First-principles data

We ran PBEsol+D3 on Cs₈AgAu₃Bi₄ (space group C2/m) and found that its energy of mixing from Cs2AuBi and Cs2AgBi in the Cmcm structure is 0.439 meV/atom.